{"formula": "CrFe3B2", "sg": "Fmm2", "xc": "r²SCAN", "3d-projected local density of states at the Fermi level per eV per chromium atom": 1.06, "3d-projected local density of states at the Fermi level per eV per iron atom": 0.67, "2p-projected local density of states at the Fermi level per eV per boron atom": 0.076}
{"formula": "La₄Au₃Sb₈", "sg": "No. 115", "xc": "r²SCAN+rVV10", "5d-projected local density of states at the Fermi level per eV per lanthanum atom": 0.21, "4f-projected local density of states at the Fermi level per eV per lanthanum atom": 0.084, "5d-projected local density of states at the Fermi level per eV per gold atom": 0.076, "5s-projected local density of states at the Fermi level per eV per antimony atom": 0.023, "5p-projected local density of states at the Fermi level per eV per antimony atom": 0.34}
{"formula": "Ba₂Pt₆AsP", "sg": "No. 166", "xc": "r²SCAN", "5d-projected local density of states at the Fermi level per eV per barium atom": 0.26, "5d-projected local density of states at the Fermi level per eV per platinum atom": 0.37, "4s-projected local density of states at the Fermi level per eV per arsenic atom": 0.059, "4p-projected local density of states at the Fermi level per eV per arsenic atom": 0.51, "3p-projected local density of states at the Fermi level per eV per phosphorus atom": 0.17}
{"formula": "Pr₂Al₃Ge₄", "sg": "No. 64", "xc": "r²SCAN", "5d-projected local density of states at the Fermi level per eV per praseodymium atom": 0.37, "3p-projected local density of states at the Fermi level per eV per aluminum atom": 0.11, "4s-projected local density of states at the Fermi level per eV per germanium atom": 0.036, "4p-projected local density of states at the Fermi level per eV per germanium atom": 0.15}
{"formula": "SrRh₆Sb₃As", "sg": "No. 187", "xc": "r²SCAN", "4d-projected local density of states at the Fermi level per eV per strontium atom": 0.24, "4d-projected local density of states at the Fermi level per eV per rhodium atom": 0.71, "5s-projected local density of states at the Fermi level per eV per antimony atom": 0.035, "5p-projected local density of states at the Fermi level per eV per antimony atom": 0.32, "4s-projected local density of states at the Fermi level per eV per arsenic atom": 0.012, "4p-projected local density of states at the Fermi level per eV per arsenic atom": 0.31}
{"formula": "Ca₄LaZn₅", "sg": "No. 123", "xc": "r²SCAN", "3d-projected local density of states at the Fermi level per eV per calcium atom": 0.61, "5d-projected local density of states at the Fermi level per eV per lanthanum atom": 1.29, "4f-projected local density of states at the Fermi level per eV per lanthanum atom": 0.16, "3d-projected local density of states at the Fermi level per eV per zinc atom": 0.007}
{"formula": "VMn₂Ru₃", "sg": "No. 123", "xc": "r²SCAN", "3d-projected local density of states at the Fermi level per eV per vanadium atom": 0.36, "3d-projected local density of states at the Fermi level per eV per manganese atom": 0.22, "4d-projected local density of states at the Fermi level per eV per ruthenium atom": 0.37}
{"formula": "Bi2In2Se5", "sg": "P-3m1", "xc": "r²SCAN+rVV10", "6s-projected local density of states at the Fermi level per eV per bismuth atom": 0.003, "6p-projected local density of states at the Fermi level per eV per bismuth atom": 0.11, "5s-projected local density of states at the Fermi level per eV per indium atom": 0.24, "5p-projected local density of states at the Fermi level per eV per indium atom": 0.048, "4p-projected local density of states at the Fermi level per eV per selenium atom": 0.11}
{"formula": "La4SbTeSe2", "sg": "Imma", "xc": "r²SCAN+rVV10", "4p-projected local density of states at the Fermi level per eV per selenium atom": 0.049}
{"formula": "Nb₆IrSn", "sg": "No. 200", "xc": "r²SCAN", "4d-projected local density of states at the Fermi level per eV per niobium atom": 1.06, "5d-projected local density of states at the Fermi level per eV per iridium atom": 0.59, "5s-projected local density of states at the Fermi level per eV per tin atom": 0.036, "5p-projected local density of states at the Fermi level per eV per tin atom": 0.17}
{"formula": "Sn₄AsTeSe₂", "sg": "No. 10", "xc": "r²SCAN+rVV10", "5s-projected local density of states at the Fermi level per eV per tin atom": 0.15, "5p-projected local density of states at the Fermi level per eV per tin atom": 0.17, "4s-projected local density of states at the Fermi level per eV per arsenic atom": 0.021, "4p-projected local density of states at the Fermi level per eV per arsenic atom": 0.43, "5s-projected local density of states at the Fermi level per eV per tellurium atom": 0.013, "5p-projected local density of states at the Fermi level per eV per tellurium atom": 0.21}
{"formula": "BaCoGe2", "sg": "Cmcm", "xc": "r²SCAN", "5d-projected local density of states at the Fermi level per eV per barium atom": 0.28, "3d-projected local density of states at the Fermi level per eV per cobalt atom": 0.57, "4s-projected local density of states at the Fermi level per eV per germanium atom": 0.019, "4p-projected local density of states at the Fermi level per eV per germanium atom": 0.31}
{"formula": "Sr₂Ag₂Au₄Al", "sg": "No. 139", "xc": "r²SCAN", "4d-projected local density of states at the Fermi level per eV per strontium atom": 0.35, "4d-projected local density of states at the Fermi level per eV per silver atom": 0.033, "5d-projected local density of states at the Fermi level per eV per gold atom": 0.052, "3p-projected local density of states at the Fermi level per eV per aluminum atom": 0.36}
{"formula": "TiMnCoRh", "sg": "No. 216", "xc": "r²SCAN", "3d-projected local density of states at the Fermi level per eV per titanium atom": 0.52, "3d-projected local density of states at the Fermi level per eV per manganese atom": 0.17, "3d-projected local density of states at the Fermi level per eV per cobalt atom": 0.16, "4d-projected local density of states at the Fermi level per eV per rhodium atom": 0.19}
{"formula": "Li₂AuGe", "sg": "No. 216", "xc": "r²SCAN", "5d-projected local density of states at the Fermi level per eV per gold atom": 0.12, "4s-projected local density of states at the Fermi level per eV per germanium atom": 0.036, "4p-projected local density of states at the Fermi level per eV per germanium atom": 0.65}
{"formula": "TmCo₂Ge₂", "sg": "No. 139", "xc": "r²SCAN", "5d-projected local density of states at the Fermi level per eV per thulium atom": 0.36, "3d-projected local density of states at the Fermi level per eV per cobalt atom": 0.46, "4s-projected local density of states at the Fermi level per eV per germanium atom": 0.017, "4p-projected local density of states at the Fermi level per eV per germanium atom": 0.14}
{"formula": "TaNb₁₄Ru", "sg": "No. 123", "xc": "r²SCAN", "5d-projected local density of states at the Fermi level per eV per tantalum atom": 1.13, "4d-projected local density of states at the Fermi level per eV per niobium atom": 1.04, "4d-projected local density of states at the Fermi level per eV per ruthenium atom": 0.55}
{"formula": "MoPt2-type VPt2", "sg": "Immm", "xc": "r²SCAN", "3d-projected local density of states at the Fermi level per eV per vanadium atom": 0.85, "5d-projected local density of states at the Fermi level per eV per platinum atom": 0.28}
{"formula": "VPd₈In₂", "sg": "No. 12", "xc": "r²SCAN", "3d-projected local density of states at the Fermi level per eV per vanadium atom": 1.39, "4d-projected local density of states at the Fermi level per eV per palladium atom": 0.30, "5s-projected local density of states at the Fermi level per eV per indium atom": 0.075, "5p-projected local density of states at the Fermi level per eV per indium atom": 0.29}
{"formula": "Mn₃SeI₇", "sg": "No. 156", "xc": "r²SCAN+U+rVV10", "3d-projected local density of states at the Fermi level per eV per manganese atom": 0.25, "4p-projected local density of states at the Fermi level per eV per selenium atom": 1.02, "5p-projected local density of states at the Fermi level per eV per iodine atom": 0.72}
{"formula": "KNaAsSe₃", "sg": "No. 63", "xc": "r²SCAN+rVV10", "4s-projected local density of states at the Fermi level per eV per arsenic atom": 0.060, "4p-projected local density of states at the Fermi level per eV per arsenic atom": 0.079, "4p-projected local density of states at the Fermi level per eV per selenium atom": 0.089}
{"formula": "LaAgAl6", "sg": "P4/mmm", "xc": "r²SCAN", "5d-projected local density of states at the Fermi level per eV per lanthanum atom": 0.29, "4f-projected local density of states at the Fermi level per eV per lanthanum atom": 0.15, "4d-projected local density of states at the Fermi level per eV per silver atom": 0.043, "3p-projected local density of states at the Fermi level per eV per aluminum atom": 0.17}
{"formula": "Ca₃Mg₂", "sg": "No. 127", "xc": "r²SCAN", "3d-projected local density of states at the Fermi level per eV per calcium atom": 0.83}
{"formula": "Sr₃Ca₂Pd₂", "sg": "No. 12", "xc": "r²SCAN", "4d-projected local density of states at the Fermi level per eV per strontium atom": 0.47, "3d-projected local density of states at the Fermi level per eV per calcium atom": 0.26, "4d-projected local density of states at the Fermi level per eV per palladium atom": 0.056}